DFT results

With DFT (PBEsol), we obtain for the Ag-Ni-In compound Ag12NiIn3 (P4/mmm) (uniaxially strained by +2.4% along [001], zero transverse strain) a near-Fermi-level density of states (DOS, window half-width ≈ 0.4 eV) of 0.367 states/eV per atom, a strain energy of 3.795 meV/atom and a σ (uniaxial, tension positive) of 3.026 GPa.
Calculations on magnesium zirconium carbide (MgZr3C) (Pm-3m) with MS1 yield an E_f of -0.4 eV per atom.
Calculations on the Cr-Co-Ni compound Cr6CoNi (P-6m2) with v2-sregTM yield a near-Fermi-level density of states (DOS, window half-width ≈ 0.2 eV) of 1.258 states/eV per atom.
Calculations on Sr4Te3S (Pm-3m) (uniaxially strained by +2% along [001], zero transverse strain) with PBE0 yield a calculated minimum direct energy gap of 3.505 eV.
With r2SCAN meta-GGA, we obtain for calcium copper oxide (CaCu2O3) (Pmmn) (uniaxial [100] strain of -1.5%) a longest center-to-vertex distance in the Cu coordination polyhedron of 2.009 Å and an average Poisson strain of 0.549 %.
With r2SCAN meta-GGA, we obtain for cobalt nickel oxide (CoNi5O8) (F-43m) (under biaxial strain of -1% in the (111) plane) a calculated bandgap of 0.0 eV.
Calculations on the Lu-Ni-Al compound LuNi2Al3 (P6/mmm) with DFT (PBE) yield a total magnetic moment per atom of 0.0 Bohr magnetons per atom.
With HSE06 hybrid DFT, we obtain for Pb4Sn3S6Se (Cm) (uniaxial [010] strain of -1%) a calculated minimum direct energy gap of 0.413 eV, a strain energy of 0.437 meV/atom and a σ (uniaxial, tension positive) of -0.587 GPa.
With RS-DDH, we obtain for Ti4Co3IrBi4 (P-43m) a lowest photon energy hν with α ≥ 10 μm⁻¹ of 1.690 eV, a reflectivity at 589 nm of 61.19 %, a refractive index at a wavelength of 589 nm of 5.945, a 589 nm extinction coefficient of 3.612, a refractive index at a wavelength of 193 nm of 1.587 and a 193 nm extinction coefficient of 2.212.
With DFT (PBEsol), we obtain for zinc platinum oxide (Zn2PtO4) (Imma) (46% unlike-species pairs, Imma ordering) a cell volume per atom of 11 Å^3/atom.
Calculations on YLuH2O2S2 (Pm) (+1.2% biaxial strain in the (001) plane) with HSE06 hybrid DFT yield a calculated minimum direct energy gap of 4.268 eV, an orientationally averaged effective hole mass (harmonic average) of 0.988 mₑ and a 50th-percentile optical transition energy of 8.100 eV.
With rVV10, we obtain for C4H20B4Cl2N2O6 (P-1) (at 3 GPa) (remark: doubtful) an orientationally averaged effective hole mass (harmonic average) of 5.253 mₑ.
With mBJ, we obtain for Hf2ZrSiSe8 (P-42m) an electron band mass of 0.38 mₑ.
With r2SCAN meta-GGA, we obtain for titanium niobium gallium arsenide (TiNbGa2As2) (P4mm) a crystallographic density D_x of 7.028 g cm⁻³, a mean nearest-neighbor separation of 2.604 Å, a lattice constant a of 3.580 Å, a c-axis length of 7.930 Å and a mean distance between the gallium site and the 8 closest atoms of 2.679 Å.
Calculations on SbB4N5 (I-4) (keeping the AlB4N5 lattice) with HSE06 hybrid DFT yield a calculated minimum direct energy gap of 0.710 eV.
With TM, we obtain for cadmium mercury sulfide (Cd3HgS4) (R3m) a 50th-percentile optical transition energy of 5.051 eV.
Calculations on Ti2V4MoWC4 (Cm) with HISS+SOC yield a calculated bandgap of 0.0 eV.
With r²SCAN+rVV10, we obtain for tungsten tantalum selenide (WTaSe4) (Cmm2) a crystallographic density D_x of 8.681 g cm⁻³, a mean nearest-neighbor separation of 2.549 Å, a lattice constant a of 3.396 Å, a cell length b of 13.10 Å, a c-axis length of 5.855 Å and a mean distance between the tantalum site and the 6 closest atoms of 2.580 Å. In the lab, W0.50Ta0.50Se2 (alloy, CdCl2 type, R-3m) shows a density of 8.999 g/cm³ (powder, X-ray density).
With DFT (PBEsol), we obtain for the Sc-Zr-Zn compound Sc4ZrZn5 (P4/mmm) a near-Fermi-level density of states (DOS, window half-width ≈ 0.2 eV) of 0.934 states/eV per atom, a G_VRH of 46.22 GPa, a VRH Young's modulus of 118.3 GPa, a stiffness matrix element C11 of 120.4 GPa, a stiffness matrix element C12 of 74.18 GPa and a stiffness matrix element C13 of 74.07 GPa.
With DFT-LDA, we obtain for the Ta-Cu compound Ta2Cu3 (P4/nmm) a cell volume per atom of 14 Å^3/atom.
With PET-OMat-S (machine-learned potential), we obtain for sodium indium tin fluoride (NaInSnF6) (P312) a cell volume per atom of 19 Å^3/atom.
Calculations on the Fe-Ru-Zn compound FeRuZn6 (Cmcm) (+1.5% shear deformation between [010] and [001]) with HSE06 hybrid DFT yield a calculated bandgap of 0.0 eV.
Calculations on CsNaBi2Ti4O12 (Amm2) (under biaxial strain of -1% in the (001) plane) with r2SCAN meta-GGA (remark: doubtful) yield an electron band mass of 0.79 mₑ.
Calculations on silver zinc gallium selenide (AgZn2GaSe4) (I-42m) with mTASK yield a calculated bandgap of 2.2 eV.
With r2SCAN meta-GGA, we obtain for lanthanum ruthenium germanide (LaRuGe2) (P21/m) (remark: doubtful: it includes the strain energy of another functional's geometry) an E_f of -0.8 eV per atom.
With HSE06+D3, we obtain for C18H8N4O2 (C2/m) (at 2 GPa) a calculated bandgap of 2.7 eV.
With GFN1-xTB (tight binding), we obtain for SnGe12Si (R3m) a cell volume per atom of 25 Å^3/atom.
With AM05, we obtain for La2S2Te (I4/mmm) (remark: doubtful: it includes the strain energy of another functional's geometry) an E_f of -1.8 eV per atom.
Calculations on Ga4Se3S (P63mc) (uniaxial [1-100] strain of -1.2%) with r²SCAN+D3(BJ) yield a lattice constant a of 3.681 Å, a crystallographic density D_x of 4.827 g cm⁻³, a mean nearest-neighbor separation of 2.413 Å, a shortest Se–neighbor distance in the first coordination shell of 2.434 Å, a longest center-to-vertex distance in the Se coordination polyhedron of 2.442 Å and an average Poisson strain of 0.230 %.
With vdW-DF-C09, we obtain for gallium telluride (Ga2Te3) (Imm2) a cell volume per atom of 31 Å^3/atom.
Calculations on tantalum tungsten selenide (TaW3Se8) (P-6m2) with N12 yield a near-Fermi-level density of states (DOS, window half-width ≈ 0.4 eV) of 0.220 states/eV per atom.
With HISS, we obtain for Lu2Cu2SrPbS6 (Amm2) a calculated minimum direct energy gap of 3.109 eV.